DFT results

DFT-r2SCAN gives Ag2Te3O8 (space group No. 19) a volume of 14.9 Å³ per atom.
DFT-r2SCAN gives the (0001) surface plane of ordered In0.5Al0.5Te (space group No. 186) a surface energy of 0.04 J/m².
DFT-r2SCAN gives the (10-10) surface plane of Zr24K11N36 (space group No. 162) a surface energy of 1.79 J/m².
DFT-PBEsol predicts that ScPdSn (space group F-43m) has a density of 7.10 g/cm³, an energy above competing phases of 63 meV/atom and a states at Fermi level of 0.99 per eV per atom.
DFT-r2SCAN predicts that TaLa3Se3S4 (space group No. 173) has a shear modulus of 20 GPa and a Young's modulus of 54 GPa.
DFT-r2SCAN predicts that Ta8KB2Te8 (space group No. 8) has a density of 8.19 g/cm³, an energy above competing phases of -2 meV/atom, a cohesive energy of 5.61 eV/atom and a states at Fermi level of 0.42 per eV per atom.
DFT-r2SCAN gives Ba2ZnTeO6 (space group Fm-3m) a calculated least direct gap of 1.56 eV.
DFT-HSE06 predicts that PrLa3Si4O5N6 (space group No. 198) (remark: 4f levels left out) has a calculated least direct gap of 4.80 eV.
r2SCAN+U predicts that V3HgMg4P16O48 (space group No. 2) (remark: the magnetic order is undecided) has a net magnetic moment of 0.12 μB per atom.
r2SCAN+rVV10 predicts that tellurium dioxide (TeO2) (space group No. 13) has a density of 5.59 g/cm³ and a cohesive energy of 3.80 eV/atom. Experimentally, TeO2 (P41212) has a cohesive energy of 3.57 eV per atom (heats of formation). Experimentally, TeO2 (paratellurite, P41212) has a density of 5.99 g/cm³ (298 K).
DFT-r2SCAN predicts that Sn2InCuCo3Nb3 (space group No. 44) has a density of 8.86 g/cm³, an energy above competing phases of 83 meV/atom and a cohesive energy of 4.77 eV/atom.
DFT-r2SCAN gives In3PtRh2 (space group No. 71) a bulk modulus of 168 GPa.
RPA, on RPBE's structures predicts that the (10-14) surface plane of ordered Ta0.5Nb0.5C (space group No. 166) (sites: 2) has an adsorption energy of CO in the RPA of -0.56 eV.
DFT-r2SCAN predicts that L12 ScIr3 (space group Pm-3m) has a volume of 15.0 Å³ per atom.
DFT-r2SCAN predicts that the (101) surface plane of NbAg8P7N16 (space group No. 5) (remark: may be polar) has a surface energy of 1.44 J/m².
DFT-PBEsol predicts that a neutral Al vacancy defect in Zr35Al12N25 (space group No. 12) (Al-rich regime) has a formation energy of 0.91 eV.
DFT-HSE06 gives Th2LaCsO6 (space group No. 11) a volume of 17.4 Å³ per atom.
DFT-r2SCAN gives the (201) surface plane of Pt5NiCo3 (space group No. 5) a surface energy of 1.74 J/m².
DFT-r2SCAN predicts that LaTlTe2 (space group No. 166) has a net magnetic moment of 0.00 μB per atom.
DFT-r2SCAN gives CrMnAg2Se4 (space group No. 160) (remark: the magnetic order is undecided) a largest atomic moment of 3.95 μB, a magnetisation of 0.47 T, a size of the spin polarisation at Fermi level of 100 % and a lead of parallel spins over the best other order of 1 meV per magnetic atom.
DFT-PBEsol predicts that TaAcO4 (space group No. 36) has a shear modulus of 71 GPa and a Young's modulus of 182 GPa.
HSE06+D3 predicts that MnGeSb2 (space group No. 122) has a volume of 28.8 Å³ per atom.
PET-MAD, by classical dynamics predicts that tetragonal beta-bismuth oxide (element: O, temperature: 1200, vacancies: 2) (remark: from simulated cells that differ widely) has a log10 of O's tracer diffusion coefficient (or its upper limit) at 1200 K with 2% of its sites empty, in dynamics under a universal potential of -5.38 cm²/s, a log10 of O's ionic conductivity (or its upper limit) at 1200 K with 2% of its sites empty, in dynamics under a universal potential of 0.04 S/cm and an activation energy of O's diffusion with 2% of its sites empty, in dynamics under a universal potential of 1.30 eV.
r2SCAN+rVV10 gives diniobium carbide (Nb2C) (space group No. 164) a formation energy of -0.59 eV per atom. Experimentally, Nb2C (Co2N type) has a formation enthalpy of -44.5 kcal/mol (298 K).